r²SCAN predicts that CeP2O7 (space group No. 19) has a ⟨V_Bader⟩(Ce) of 16.4 Å^3, a ⟨V_Bader⟩(P) of 2.8 Å^3 and a ⟨V_Bader⟩(O) of 18.3 Å^3. r²SCAN gives Sr4YZn5 (space group No. 123) a width of the photon-energy range with hyperbolic dispersion of 0.00 eV and a ⟨ε2^inter⟩ (800–2500 nm) of 30. r²SCAN gives SrAu5In2 (space group Immm) a width of the photon-energy range with hyperbolic dispersion of 0.00 eV and a ⟨ε2^inter⟩ (800–2500 nm) of 44. r2SCAN+U predicts that InCrSbO6 (space group No. 102) has a mean net atomic charge of In from Bader analysis of 2.04 e, a mean net atomic charge of Cr from Bader analysis of 2.13 e, a mean net atomic charge of Sb from Bader analysis of 3.08 e and a mean net atomic charge of O from Bader analysis of -1.21 e. HSE06 predicts that Ba2PtO3 (space group Immm) has a calculated smallest valence-to-conduction band separation at the same k-point of 1.93 eV, a calculated band gap with SOC of 1.71 eV and a calculated Eg^dir (with SOC) of 1.78 eV. r2SCAN+U predicts that RbSrVF6 (space group Imma) has a hole eff. mass (c direction) of 44 m0. HSE06 predicts that BaLa4Cr4TiO15 (space group No. 65) has a magnitude of the largest Cr magnetic moment within atomic spheres of 2.37 μB. r²SCAN predicts that NiPt8 (space group No. 139) has a mean net atomic charge of Ni from Bader analysis of 0.56 e and a mean net atomic charge of Pt from Bader analysis of -0.07 e. r²SCAN gives Rh4Zn2InSn (space group No. 123) a ⟨V_Bader⟩(Rh) of 17.1 Å^3, a ⟨V_Bader⟩(Zn) of 11.1 Å^3, a ⟨V_Bader⟩(In) of 14.1 Å^3 and a ⟨V_Bader⟩(Sn) of 14.5 Å^3. r2SCAN+rVV10 gives C10H14CuN2O6Se (space group No. 2) an EFG Vzz (Cu) of -10.7 ×10²¹ V/m², an electric field gradient asymmetry η at the copper nucleus of 0.01, a magnitude of the Cu quadrupole coupling constant of 56.7 MHz, a highest Cu NQR frequency of 28.3 MHz, an EFG Vzz (Se) of -33.8 ×10²¹ V/m² and an electric field gradient asymmetry η at the selenium nucleus of 0.12. r²SCAN gives Y3TaO7 (space group No. 20) an Y 4d orbital occupancy per atom of 1.1, an yttrium 4d band centre (filled states only, valence band top at zero) of -2.45 eV, a Ta 5d orbital occupancy per atom of 2.3, a tantalum 5d band centre (filled states only, valence band top at zero) of -4.00 eV, an O 2p orbital occupancy per atom of 4.9 and an oxygen 2p band centre (filled states only, valence band top at zero) of -2.09 eV. r²SCAN gives Rb2Zn5As4 (space group Cmcm) an effective mass of electrons along the crystallographic a axis of 0.14 m0, an electron effective mass along the c axis of 0.15 m0 and an electron m* (∥ b) of 0.22 m0. r²SCAN predicts that Cu2ZnGa (space group Pmmn) has a V/N of 12.8 Å3/atom. r²SCAN gives UAs (space group Pm-3m) a position of the reflectivity dip of 400 nm and a reflectance at the dip of 40 %. HSE06 gives Rb2PrSmSe4 (space group No. 10) (remark: 4f levels left out) a calculated band gap Eg of 2.64 eV. r²SCAN predicts that Ag7Au2 (space group P-62m) has an Im ε_inter at ħω = 0.5 eV of 113, an Im ε_inter at ħω = 0.75 eV of 35, an Im ε_inter at ħω = 1 eV of 16, an Im ε_inter at ħω = 1.25 eV of 8.0, an Im ε_inter at ħω = 1.5 eV of 4.3 and an Im ε_inter at ħω = 2 eV of 1.7.